Task: estimate the an optimally tuned hybrid (PBE-based) result for CsCuWTe4 (space group I-4).
Answer: tuned short-range Fock exchange fraction α 18.9 % and spread of the WF selected for tuning 4.19 Å²

Task: estimate the an optimally tuned hybrid (PBE-based) result for Li3BaCaPN4 (space group Cc, No. 9).
Answer: tuned short-range Fock exchange fraction α 20.0 % and spread of the WF selected for tuning 3.18 Å²